First-principles data

[r²SCAN] Cu3 Pd2 (C2/m), substitutional Li impurity at the Pd site, substitution level 1/12: lattice parameter a = 8.234 angstrom, lattice parameter b = 3.734 angstrom, unit-cell edge length c = 5.829 angstrom, average distance from the dopant site to its 12 nearest neighbors = 2.615 angstrom, relative change in volume per atom = -0.785 %
[r²SCAN] Co2AuS4 (I41/amd): lattice parameter a = 6.832 angstrom, unit-cell edge length c = 9.667 angstrom
[GGA-PBEsol] Na2Cd2PSb (Cm): lattice parameter a = 8.107 angstrom, lattice parameter b = 4.703 angstrom, unit-cell edge length c = 8.094 angstrom, density = 4.835 g/cc, average nearest-neighbor distance ⟨dNN⟩ = 2.780 angstrom, mean separation ⟨d⟩ between antimony and its 8 closest neighbors = 2.940 angstrom
[r2SCAN+rVV10] Ge2Sb4STe7 (Pm): lattice parameter a = 7.260 angstrom, lattice parameter b = 4.197 angstrom, unit-cell edge length c = 14.06 angstrom